Calculated properties

α-cristobalite SiO2(101) with 4.9 single silanols per nm², N atom (in H2MgN; bonded to 2 H and Mg) of the adsorbed product of the step O-Mg(C5H5)* + NH3 → O-Mg(NH2)* + CpH (earlier: MgCp2 binds at O-H and loses Cp as CpH), coverage 0.61 per nm² by r2SCAN ΔSCF on r2SCAN+rVV10 geometries (remark: not checked against measurements; the product may have lower forms) -> core-level N 1s binding-energy shift (relative to N bonded to 3 H in gaseous NH3) -3.18 eV, initial-state part of the N 1s shift (relative to N bonded to 3 H in gaseous NH3) -1.47 eV, final-state (screening) part of the N 1s shift (relative to N bonded to 3 H in gaseous NH3) -1.71 eV
β-Si₃N₄ (0001) with surface densities of 6.0 nm⁻² for OH and 6.0 nm⁻² for NH, N atom (in C6H18HfN3; bonded to 2 C and Hf; one of 3 alike) of the adsorbed product of the step O-H* + Hf(NMe2)4 → O-Hf(NMe2)3* + HNMe2, surface coverage 0.67 nm⁻² by HSE06 ΔSCF on r2SCAN+rVV10 geometries (remark: not checked against measurements; the surface is metastable, as it has a lower form; the product may have lower forms) -> core-level N 1s binding-energy shift (relative to N bonded to 2 C and Hf in gaseous Hf(NMe2)4) 0.33 eV